{"compound": "hydroxylated α-cristobalite SiO2(101) (single silanols, 4.9 OH/nm²)", "system": "reaction Zn-O-H* + GaMe3 → Zn-O-GaMe2* + CH4 (next cycle's ligand exchange; following O-H* + ZnMe2 → O-ZnMe* + CH4 and then O-ZnMe* + H2O → O-Zn(OH)* + CH4; the grafted Zn is bonded to one O and one OH of the surface), in-plane supercell area of 1.63 nm²", "method": "HSE06-D3(BJ)//r2SCAN+rVV10", "remark": "not checked against measurements", "E(pre-reaction complex) − E(surface) − E(gas-phase reactant) [eV]": -1.10, "reaction energy from separated reactants to separated products [eV]": -1.24, "energy of the adsorbed products relative to the separated reactants, prior to desorption [eV]": -1.34, "energy required to desorb the gaseous product [eV]": 0.10}